Simulation summary

Crystal  Case  Method  Remark  Result
gas-phase reaction AlH(CH3)Br → AlHBr + CH3  -  rev-vdW-DF2//PBE0-D3(BJ)  not checked against measurements  reaction enthalpy at 298 K 325.4 kJ/mol
O loss from RuO4* to give RuO3* and O* on the Al-terminated (100) facet of RuAl already carrying 22.3 Ru adatoms per nm²  supercell area of 1.07 nm²  RPBE//rev-vdW-DF2  the program warned about an electronic state; it may split as it lands; the surface itself rearranges; the layer rearranges into a lower form than its reference; the layer is metastable  activation barrier relative to the adsorbed reactant 1.51 eV
reaction Ir(C2H4)2(acac)(g) + AlH3(N(CH3)3)(g) → Ir(s) + AlH2(acac)(g) + N(CH3)3(g) + 2 C2H4(g) + 1/2 H2(g)  acac: acetylacetonate  ωB97M(2) with measured sublimation enthalpies  the same calculation in ωB97M-V missed its lab check  reaction enthalpy at 298 K -0.91 eV
interstitial molecular O2 in amorphous gallium zinc oxide (Ga:Zn = 1:1)  next to a cavity, relaxed structure at charge 0: triplet O2 bound to Zn through one O at 2.46 Å, second O not metal-bound  HSE06 (relaxed in HSE06)  a learned potential made the glass; not checked against measurements, and a related check on crystals missed; one site in one model  (0/−2) transition level below the conduction band 0.83 eV; (0/−1) acceptor level below the conduction band 0.68 eV; (−1/−2) double acceptor level below the conduction band 0.98 eV
Si-I  defect pair of C in an interstitial position and an Au substitutional, charge 0, spin 3/2, about Cs symmetry, nucleus: Au with 5 Si at 2.48 to 2.64 Å, part of the defect, 3.57 Å from the atom with the most spin  PBEsol on HSE06 geometries  a state with opposed spins is lower; the ground state is unsure; not a gapped ground state in this method  atomic spin population (Voronoi partitioning) 0.243 electrons
4H-SiC(11-20) with an overlayer of SiO2  C atom (bonded to 1 C at 1.47 Å and 3 Si at 1.79 to 1.82 Å; bonded to the added C; 7.3 Å into the 4H-SiC from the interface) at interstitial C (charge -2; 6.5 Å into the 4H-SiC from the interface) in a stack  r²SCAN ΔSCF on HSE06 geometries  atoms' shifts narrowly missed their lab check; one small model of the interface  C 1s chemical shift relative to the same atom in the absence of the defect -1.77 eV
gas-phase dissociation BMe2(OAc) → BMe2 + OAc  -  CCSD(T)//ωB97X-D3(BJ)  not checked against measurements  bond cleavage energy at 0 K 5.78 eV
gaseous ZnH(OH)  name: hydrido(hydroxo)zinc  ωB97M-V//ωB97X-D3(BJ)  not checked against measurements  vertical IE 10.97 eV; adiabatic ionization energy 10.61 eV